HSE06 hybrid DFT predicts that a chlorine atom occupying a carbon lattice site in 4H-SiC (4H polytype, charge +2, spin 1/2, on the hexagonal site of C, about Cs symmetry, nucleus: C with 4 Si at 1.83 to 1.90 Å, 1.83 Å from the atom with the most spin, mean of 2 alike) has a carbon-13 contact hyperfine coupling of 15.1 MHz, an anisotropic ¹³C HFC A_aniso (A∥ = A_iso + 2A_aniso) of 2.32 MHz, a Voronoi atomic spin population ρ of 0.027 electrons, a site-projected net spin of s character (PAW sphere) of 0.002 electrons and an atomic p spin population ρ_p (PAW sphere) of 0.005 electrons.